Calculations on the V_Se× defect (site 6 of 7) in TaW3Se7Te (space group P3m1, #156) (48-atom simulation cell) with HSE yield a density of states within about 0.4 eV of the Fermi level of 0.207 states/eV per atom.
Calculations on the (11-20) facet of Sn4GeTe5 (space group R-3m, #166) (6.6 Å thick film) with GGA-PBEsol (remark: doubtful: the cells may differ in a second way, such as a distortion that only some of them made, so their differences needn't come from the stated change) yield a mean distance to the nearest neighbour of 2.880 Å, a distance between the film's outermost nuclei of 5.311 Å and a shortest distance between two atoms of 2.531 Å.
Calculations on IrNi7 (space group Fm-3m, #225) with HSE yield a density of states within about 0.4 eV of the Fermi level of 0.343 states/eV per atom, a spin polarisation near the Fermi level of -40.72 % and a largest spin moment on one atom of 1.142 μB.
With PET-OMat-S+D3(BJ) (machine-learned potential), we obtain for the Ag_i× defect in KAgHfF6 (space group P312, #149) (27-site supercell, all Δμ = 0 relative to the elemental phases) a defect formation energy of 2.2 eV.
Calculations on a vanadium dopant on a Co site in Mn2CoGa (space group F-43m, #216) (substituted fraction x = 1/8) with GGA-PBEsol (remark: doubtful) yield a largest spin moment on one atom of 2.575 μB.
With HSE, we obtain for K2NaLi3Ni2O4 (space group C222, #21) (remark: doubtful: the cell and its end members may not have kept one structure) an energy of mixing from KNa2NiO2 and KLi2NiO2 in the I4/mmm structure of 12.55 meV/atom.
With GGA-PBEsol, we obtain for a film with its surfaces parallel to the (010) planes of Ni5Al (film thickness ~11 Å, {110}-oriented with respect to the parent cubic axes) a net moment of 0.3 μB/atom.
With r²SCAN, we obtain for La2HFCl4 (space group C2/m, #12) a mean electronic relative permittivity of 3.253 and a long-wavelength refractive index (mean over directions) of 1.804.
With HSE, we obtain for Ba3Ti2MnO9 (space group P-3m1, #164) a theoretical widest gap near the Fermi level of 2.780 eV, a theoretical gap between filled and empty levels of 2.780 eV and a largest spin moment on one atom of 2.789 μB.
Calculations on the Ba_La defect (site 1 of 2) in MgLa3In12 (space group P4/mmm, #123) (substituted fraction x = 1/6) with GGA-PBEsol yield a density of states within about 0.4 eV of the Fermi level of 0.457 states/eV per atom.
With r2SCAN+D3(BJ), we obtain for the (110) facet of Ti4Nb3 (space group I4/mmm, #139) (6.9 Å thick film) a surface energy of 2.5 J/m2.
With LDA, we obtain for zinc dioxide (space group Fm-3m, #225) a density of states within about 0.4 eV of the Fermi level of 1.087 states/eV per atom.
Calculations on the (11-20) facet of Ti3Ru4Zn (space group R-3m, #166) (8.6 Å thick film) with GGA-PBEsol yield a work function of 4.7 eV.
Calculations on the O_i× defect in Pd6Cu2Ge (space group P-62m, #189) (27-site supercell, all Δμ = 0 relative to the elemental phases) with r²SCAN yield a defect formation energy of 0.1 eV.
With rev-vdW-DF2, we obtain for LaLuO2Bi2S4 (space group Imma) a volume of 22 Å³/atom.
With EAM (force field), we obtain for the (110) facet of Co2NiCu2 (space group I4mm, #107) (3.5 Å thick film) a surface energy of 1.9 J/m2.
Calculations on the Sc_Zr defect (site 2 of 2) in HfZr2TiN4 (space group P3m1, #156) (substituted fraction x = 1/8) with GGA-PBEsol yield a density of states within about 0.4 eV of the Fermi level of 0.274 states/eV per atom.
With GGA-PBEsol, we obtain for CaMgAu5 (space group I-4m2) an energy of formation of -0.5 eV/atom.
Calculations on the (010) facet of Ba2Cu2BiS5 (space group C2/m, #12) (4.0 Å thick film) with EV93 yield a work function of 3.8 eV.
With BEEF-vdW, we obtain for In2Ga2Al3N7 (space group Cm, #8) a theoretical band gap of 1.5 eV.
With r2SCAN+SOC, we obtain for SnPd7Te8 (space group Cm) (far pair) (remark: doubtful: it includes the strain energy of another functional's geometry) an interaction energy of the pair (negative for attraction) of 0.037 eV.
With optB86b-vdW, we obtain for O substituting for C (site 1 of 4) in Ta5Nb3C8 (space group R-3m) (12.5% O) a density of states within about 0.4 eV of the Fermi level of 0.357 states/eV per atom.
Calculations on the La_Sr defect in SrCa2Cu2 (space group P4/mbm, #127) (substituted fraction x = 1/6) with OFR2 (remark: doubtful: it includes the strain energy of another functional's geometry) yield a substitution energy of -0.2 eV.
With SOGGA, we obtain for the Al_B defect in beta-tungsten monoboride (substituted fraction x = 1/14) a density of states within about 0.4 eV of the Fermi level of 0.378 states/eV per atom.
With HISS, we obtain for NiTeO4 (space group Imma, #74) (remark: not the ground state) a theoretical band gap of 3.7 eV.
With MS0, we obtain for the (10-11) facet of Sc4HfAl2 (space group R-3m, #166) (8.2 Å thick film) a work function of 2.9 eV.
With r2SCAN+D3(BJ), we obtain for Hf3S3Se2Te (space group Cm, #8) a theoretical smallest direct gap of 0.532 eV.
Calculations on the (010) surface of CsCNSe (space group Pnma) (6.3 Å film) with PET-MAD-S 1.6 (machine-learned potential) yield a surface energy of 0.1 J/m2.
With GGA-PBEsol, we obtain for the (100) surface of Ag2Sn (space group I4/mmm) (9.1 Å film) a surface energy of 0.8 J/m2.
Calculations on the (110) facet of Pt5Ge (space group C2/m, #12) (8.9 Å thick film) with r²SCAN yield a density of states within about 0.2 eV of the Fermi level of 0.865 states/eV per atom.
Calculations on BiAs3Se3O4 (space group Amm2, #38) with r²SCAN (remark: doubtful: the cell and its end members may not have kept one structure) yield an energy of mixing from Bi4Se3O4 and As4Se3O4 in the Amm2 structure of 34.35 meV/atom.
Calculations on SnCoGe (space group F-43m, #216) with r²SCAN yield a density of states within about 0.2 eV of the Fermi level of 0.514 states/eV per atom and a mean Fermi velocity of 5.830 10⁵ m/s.